DFT results

When Li₂NbO₆Ta (R3̄, No. 148) is calculated with MACE-MPA-0 (machine-learned potential), the bulk modulus is 141 GPa.

We ran PBEsol on BiSbTe₃ (R3m, No. 160) (at 8 GPa) and found that its volume is 27.4 Å³ per atom.